First-principles data

In-Ga-Zn oxide (amorphous, 5:1:3 metal atomic ratio), In atom (bonded to 4 O; 3.31 Å from the defect) at interstitial H (charge -1; as a hydroxyl; nearest metals Zn at 2.5 Å, Zn at 2.8 Å, In at 2.8 Å, In at 2.8 Å and Zn at 2.8 Å) by r2SCAN (remark: such values missed their lab check, which had only other elements; a learned potential made the glass; it may ionize in a larger cell; metals trap two of the electrons, and in HSE06 such forms are almost never as stable as charge +1; includes a lasting rearrangement of the glass) → quadrupole coupling constant C_Q of ¹¹⁵In 203 MHz, quadrupolar asymmetry parameter η_Q 0.80
amorphous In-Ga oxide (In:Ga = 1:2), In atom (bonded to 6 O; 3.79 Å from the defect) at an O vacancy holding two H (charge +2; as one H on metal and a hydroxyl; the missing O was bonded to 3 Ga; nearest metals Ga at 2.0 Å, Ga at 2.1 Å, Ga at 2.3 Å, Ga at 2.8 Å and Ga at 3.1 Å) by HSE06 on r2SCAN geometries (remark: such values missed their lab check, which had only other elements; a learned potential made the glass) → quadrupole coupling constant C_Q of ¹¹⁵In -264 MHz
glassy InGaZnO4, In atom (bonded to 6 O; 3.10 Å from the defect) at an O vacancy (charge +2; the missing O was bonded to 2 Ga and 1 Zn; nearest metals Zn at 2.1 Å, Ga at 2.4 Å, Zn at 2.9 Å, Ga at 2.9 Å and In at 3.1 Å) by HSE06 on r2SCAN geometries (remark: such values missed their lab check, which had only other elements; a learned potential made the glass) → quadrupole coupling constant C_Q of ¹¹⁵In 163 MHz
In-Ga-Zn oxide (amorphous, 3:2:1 metal atomic ratio), In atom (bonded to 5 O; 3.93 Å from the defect) at an O vacancy (charge 0; the missing O was bonded to 3 In and 1 Ga; nearest metals Ga at 1.6 Å, In at 2.0 Å, In at 2.6 Å, In at 2.6 Å and In at 3.6 Å) by HSE06 on r2SCAN geometries (remark: such values missed their lab check, which had only other elements; a learned potential made the glass) → quadrupole coupling constant C_Q of ¹¹⁵In -291 MHz
amorphous In-Zn oxide (In:Zn = 2:1), In atom (bonded to 6 O; 3.87 Å from the defect) at an O vacancy holding one H (charge -1; as H on metal; the missing O was bonded to 3 In; nearest metals In at 1.7 Å, In at 1.9 Å, In at 2.2 Å, In at 3.3 Å and In at 3.7 Å) by LAK on r2SCAN geometries (remark: such values missed their lab check, which had only other elements; a learned potential made the glass; it may ionize in a larger cell; metals trap two of the electrons, and in HSE06 such forms are almost never as stable as charge +1) → quadrupole coupling constant C_Q of ¹¹⁵In -305 MHz
In-Ga-Zn oxide (amorphous, 1:2:1 metal atomic ratio), In atom (bonded to 5 O and 1 H; to 6 O without the defect; 1.86 Å from the defect) at an O vacancy holding two H (charge 0; as two H on metals; the missing O was bonded to 2 In, 1 Ga and 1 Zn; nearest metals Zn at 2.1 Å, In at 2.2 Å, Ga at 2.3 Å, In at 2.4 Å and In at 3.3 Å) by LAK on r2SCAN geometries (remark: such values missed their lab check, which had only other elements; a learned potential made the glass) → quadrupole coupling constant C_Q of ¹¹⁵In 346 MHz
In-Ga-Zn oxide (amorphous, 1:3:6 metal atomic ratio), In atom (bonded to 5 O; 2.79 Å from the defect) at interstitial H (charge -1; as H on metal; nearest metals Zn at 1.7 Å, Ga at 1.9 Å, Ga at 2.8 Å, In at 2.8 Å and Zn at 2.9 Å) by HSE06 on r2SCAN geometries (remark: such values missed their lab check, which had only other elements; a learned potential made the glass; usually not the lowest form at this charge) → quadrupole coupling constant C_Q of ¹¹⁵In -108 MHz
In-Ga-Zn oxide (amorphous, 3:1:1 metal atomic ratio), In atom (bonded to 5 O; to 6 O without the defect; 2.45 Å from the defect) at an O vacancy (charge +2; the missing O was bonded to 4 In; nearest metals In at 2.2 Å, In at 2.4 Å, In at 2.5 Å, In at 2.8 Å and Zn at 3.3 Å) by HSE06 on r2SCAN geometries (remark: such values missed their lab check, which had only other elements; a learned potential made the glass; includes a lasting rearrangement of the glass) → quadrupole coupling constant C_Q of ¹¹⁵In -240 MHz
glassy In2O3, In atom (bonded to 5 O; to 6 O without the defect; 2.62 Å from the defect) at an O vacancy holding two H (charge +2; as one H on metal and a hydroxyl; the missing O was bonded to 4 In; nearest metals In at 2.0 Å, In at 2.3 Å, In at 2.4 Å, In at 2.9 Å and In at 4.0 Å) by LAK on r2SCAN geometries (remark: such values missed their lab check, which had only other elements; a learned potential made the glass) → quadrupole coupling constant C_Q of ¹¹⁵In 302 MHz
In-Ga-O in the amorphous phase (In:Ga at. ratio 1:1), In atom (bonded to 5 O and 1 H; to 5 O without the defect; 2.29 Å from the defect) at interstitial H (charge -1; as H on metal; nearest metals Ga at 1.5 Å, In at 2.3 Å, Ga at 3.2 Å, In at 3.3 Å and Ga at 3.3 Å) by HSE06 on r2SCAN geometries (remark: such values missed their lab check, which had only other elements; a learned potential made the glass; usually not the lowest form at this charge) → quadrupole coupling constant C_Q of ¹¹⁵In -305 MHz
In-Zn-O in the amorphous phase (In:Zn at. ratio 1:2), In atom (bonded to 6 O; 3.91 Å from the defect) at an O vacancy holding one H (charge -1; as H on metal; the missing O was bonded to 1 In and 3 Zn; nearest metals Zn at 1.9 Å, Zn at 2.1 Å, In at 2.3 Å, Zn at 2.4 Å and Zn at 2.8 Å) by LAK on r2SCAN geometries (remark: such values missed their lab check, which had only other elements; a learned potential made the glass; it may ionize in a larger cell; metals trap two of the electrons, and in HSE06 such forms are almost never as stable as charge +1) → quadrupole coupling constant C_Q of ¹¹⁵In -205 MHz
In-Ga-Zn oxide (amorphous, 4:1:1 metal atomic ratio), In atom (bonded to 5 O at 2.05 to 2.50 Å), defect-free quenched configuration #6 by LAK on r2SCAN geometries (remark: such values missed their lab check, which had only other elements; a learned potential made the glass) → quadrupole coupling constant C_Q of ¹¹⁵In -304 MHz
In-Ga-Zn oxide (amorphous, 10:1:1 metal atomic ratio), In atom (bonded to 6 O; 3.30 Å from the defect) at interstitial H (charge -1; as H on metal; nearest metals Zn at 1.8 Å, In at 1.9 Å, In at 2.9 Å, In at 3.3 Å and In at 3.4 Å) by HSE06 on r2SCAN geometries (remark: such values missed their lab check, which had only other elements; a learned potential made the glass; the structure isn't a minimum in HSE06; usually not the lowest form at this charge) → quadrupole coupling constant C_Q of ¹¹⁵In 235 MHz
amorphous In-Ga-Zn oxide (In:Ga:Zn = 5:1:6), In atom (bonded to 5 O; 3.79 Å from the defect) at interstitial H (charge -1; as a hydroxyl; nearest metals Zn at 2.6 Å, In at 2.7 Å, Ga at 2.8 Å, Zn at 2.8 Å and In at 2.8 Å) by HSE06 on r2SCAN geometries (remark: such values missed their lab check, which had only other elements; a learned potential made the glass; it may ionize in a larger cell; metals trap two of the electrons, and in HSE06 such forms are almost never as stable as charge +1) → quadrupole coupling constant C_Q of ¹¹⁵In -277 MHz
amorphous In-Ga-Zn oxide (In:Ga:Zn = 2:1:2), In atom (bonded to 7 O; 3.26 Å from the defect) at interstitial H (charge -1; as a hydroxyl; nearest metals Zn at 2.4 Å, Zn at 2.5 Å, In at 2.7 Å, In at 2.9 Å and In at 3.0 Å) by r2SCAN (remark: such values missed their lab check, which had only other elements; a learned potential made the glass; it may ionize in a larger cell; metals trap two of the electrons, and in HSE06 such forms are almost never as stable as charge +1; includes a lasting rearrangement of the glass) → quadrupole coupling constant C_Q of ¹¹⁵In -130 MHz, quadrupolar asymmetry parameter η_Q 0.41
In-Ga-O in the amorphous phase (In:Ga at. ratio 1:5), In atom (bonded to 5 O and 1 H; to 6 O without the defect; 1.93 Å from the defect) at an O vacancy holding two H (charge 0; as two H on metals; the missing O was bonded to 1 In and 2 Ga; nearest metals Ga at 1.6 Å, Ga at 2.1 Å, In at 2.4 Å, Ga at 3.2 Å and Ga at 3.6 Å) by LAK on r2SCAN geometries (remark: such values missed their lab check, which had only other elements; a learned potential made the glass; the sign means little, as η is near 1) → quadrupole coupling constant C_Q of ¹¹⁵In -200 MHz